With DFT (r2SCAN), we obtain for the (111) surface of YbPb3 (Pm-3m) (11.1 Å film) a vacuum work function of 3.64 eV.
With DFT-PBEsol, we obtain for rhombohedral CdSbO<sub>3</sub> (R3) a static k value of 34.5.
Calculations on a trigonal ZnVSrF<sub>6</sub>(11-20) slab (P312) (5.4 Å thick) with HISS yield a magnetic moment per atom of 0.33 Bohr magnetons per atom.
With r2SCAN+D3(BJ)+SOC, we obtain for a neutral Pt vacancy (site 3 of 4) in YSc2Pt9 (P4/mmm) (24-atom cell) a mean density of states in a window of roughly ±0.4 eV centred on E<sub>F</sub> of 0.638 states/eV per atom.
Calculations on a triclinic Ni<sub>2</sub>SeTe<sub>2</sub>(0 0 1) slab (P-1) (9.9 Å thick) with DFT (r2SCAN) yield a surface energy γ of 0.05 J/m².
Calculations on tetragonal Ga<sub>4</sub>AuAg<sub>2</sub>Sr (I4/mmm) with MACE-MPA-0 (machine-learned potential) yield a compression modulus of 55 GPa.
With DFT (r2SCAN), we obtain for silver substituting for copper in monoclinic GaCu<sub>2</sub>La<sub>2</sub> (C2/m) (on 1 of 14 sublattice sites) an energy of substitution of -0.04 eV.
With hybrid DFT (HSE06), we obtain for a trigonal InAgAu<sub>2</sub>Co(11-20) slab (P3m1) (6.5 Å thick) a calculated bandgap of 0.00 eV.
Calculations on a neutral vacancy on the niobium sublattice (site 4 of 4) in cubic Nb<sub>15</sub>Ti (Pm-3m) (niobium-rich, 32 atoms/cell) with r2SCAN+D3(BJ)-ATM yield an energy of formation of 2.73 eV.
Calculations on a neutral Sr-on-Ta antisite in Ba3SrTa2O9 (P63/m) (30-atom cell, from the pure elements) with DFT (r2SCAN) (remark: doubtful: the cell, or its vacuum, may be too small for this result) yield an energy of formation of 9.88 eV.
With DFT (r2SCAN), we obtain for neutral antisite aluminum on the indium sublattice in orthorhombic AlGa<sub>4</sub>In<sub>2</sub>Sb<sub>7</sub> (Imm2) (28-atom supercell, elemental reference states) an energy of formation of -0.10 eV.
With SG4, we obtain for a tetragonal Pt<sub>8</sub>Ta(0 0 1) slab (I4/mmm) (3.9 Å thick) (remark: doubtful: it includes the strain energy of another functional's geometry) a surface energy γ of 2.54 J/m².
Calculations on sodium substituting for strontium in rhombohedral SnAl<sub>3</sub>Sr<sub>2</sub> (R-3m) (on 1 of 8 sublattice sites) with PET-OMat-S (machine-learned potential) yield an energy of substitution of 1.09 eV.
With hybrid DFT (HSE06), we obtain for a tetragonal PtTe(1 0 1) slab (P4<sub>2</sub>/mmc) (13.6 Å thick) an electron affinity (EA) of 4.67 eV.
Calculations on rhombohedral YLaSbTe (R3m) with DFT (r2SCAN) yield a mean density of states in a window of roughly ±0.4 eV centred on E<sub>F</sub> of 0.438 states/eV per atom.
Calculations on the (11-20) surface of Au3Cu (R-3m) (5.7 Å film) with hybrid DFT (HSE06) yield a calculated bandgap of 0.00 eV. Experimentally, bulk Au3Cu (ordered L1_2, Pm-3m) has a band gap of 0 eV (metallic, no gap).
With hybrid DFT (HSE06), we obtain for tetragonal NiSc<sub>2</sub>Mg (P4/mmm) a mean density of states in a window of roughly ±0.2 eV centred on E<sub>F</sub> of 0.550 states/eV per atom and an average band velocity magnitude at E<sub>F</sub> of 4.656 10⁵ m/s.
With r2SCAN+rVV10, we obtain for a cubic Ba<sub>2</sub>PoMnO<sub>6</sub>(1 1 0) slab (Fm-3m) (5.8 Å thick) (remark: not the ground state; doubtful: it includes the strain energy of another functional's geometry) a surface energy γ of 1.13 J/m².
With HSE12, we obtain for a trigonal CuCoRu(10-10) slab (P-3m1) (6.7 Å thick) (remark: doubtful: the run may have ended in a false, metastable or unconverged electronic or spin state) a mean density of states in a window of roughly ±0.2 eV centred on E<sub>F</sub> of 0.309 states/eV per atom and a spin polarization near E<sub>F</sub> of -25.28 %.
Calculations on tetragonal ordered In<sub>0.4</sub>Ga<sub>0.2</sub>Al<sub>0.4</sub>Sb (I-4m2) with DFT (r2SCAN) yield a mean atomic volume of 31.6 Å³ per atom.
With DFT (r2SCAN), we obtain for a hexagonal AlCo<sub>3</sub>Zr<sub>2</sub>(10-10) slab (P6<sub>3</sub>/mmc) (4.4 Å thick) a mean density of states in a window of roughly ±0.2 eV centred on E<sub>F</sub> of 0.909 states/eV per atom, a spin polarization near E<sub>F</sub> of -20.75 % and a largest single-site spin moment (m<sub>max</sub>) of 1.897 Bohr magnetons.
With DFT (r2SCAN), we obtain for neutral antisite copper on the palladium sublattice in tetragonal CuPd<sub>2</sub>Mg (P4/mmm) (32-atom supercell, elemental reference states) an energy of formation of 0.87 eV.
With DFT-PBEsol, we obtain for tetragonal FeCuSb (P4/nmm) a mean density of states in a window of roughly ±0.2 eV centred on E<sub>F</sub> of 0.535 states/eV per atom, a spin polarization near E<sub>F</sub> of -14.13 %, a Hill shear modulus of 50.67 GPa, a Young's modulus E in the Hill approximation of 132.9 GPa, an elastic constant C<sub>11</sub> of 169.5 GPa and an elastic constant C<sub>12</sub> of 101.2 GPa.
Calculations on the (10-10) surface of rhombohedral BaBiO3 (R-3) (3.6 Å film) with hybrid DFT (HSE06) (remark: doubtful: this k-mesh is coarse for a metal) yield an ionisation energy of 5.85 eV.
With hybrid DFT (HSE06), we obtain for orthorhombic ZnPrCsTe<sub>3</sub> (Cmcm) a mean density of states in a window of roughly ±0.4 eV centred on E<sub>F</sub> of 0.000 states/eV per atom and a largest single-site spin moment (m<sub>max</sub>) of 2.026 Bohr magnetons.
With r2SCAN+SOC, we obtain for zirconium substituting for niobium in tetragonal FeNb<sub>4</sub>P (P4/mcc) (on 1 of 16 sublattice sites) a mean density of states in a window of roughly ±0.4 eV centred on E<sub>F</sub> of 0.885 states/eV per atom.
Calculations on a tetragonal Cu<sub>2</sub>MgGeSe<sub>4</sub>(1 0 0) slab (I-42m) (8.6 Å thick) with r2SCAN+D3(BJ) yield an ionisation energy of 5.45 eV.
With DFT-PBEsol, we obtain for a tetragonal Li<sub>6</sub>S<sub>2</sub>Se(1 0 1) slab (I4/mmm) (15.8 Å thick) an electron affinity (EA) of 1.83 eV.
Calculations on MgTa3Fe8 (Cm) with N12 yield a mean density of states in a window of roughly ±0.4 eV centred on E<sub>F</sub> of 1.075 states/eV per atom, a spin polarization near E<sub>F</sub> of -11.06 % and a largest single-site spin moment (m<sub>max</sub>) of 1.728 Bohr magnetons.
With DFT-PBEsol, we obtain for a monoclinic Al<sub>8</sub>Mo<sub>3</sub>(1 0 0) slab (C2/m) (13.5 Å thick) a mean density of states in a window of roughly ±0.2 eV centred on E<sub>F</sub> of 0.463 states/eV per atom.
With DFT (r2SCAN), we obtain for the (100) surface of MnPt7Si2 (I4/mmm) (7.9 Å film) (remark: not the ground state) a mean density of states in a window of roughly ±0.2 eV centred on E<sub>F</sub> of 0.550 states/eV per atom, a spin polarization near E<sub>F</sub> of -5.87 % and a largest single-site spin moment (m<sub>max</sub>) of 4.370 Bohr magnetons.
With DFT (r2SCAN), we obtain for a neutral Sn-on-Ag antisite (site 6 of 7) in AuAg12Sn3 (Amm2) (32-atom cell, from the pure elements) an energy of formation of 0.28 eV.